| Crystal | Space group | Functional | Enthalpy of formation [eV atom⁻¹] |
|---|---|---|---|
| As₃CuZr₂ | P4̄m2, no. 115 | DFT-r2SCAN | -0.81 |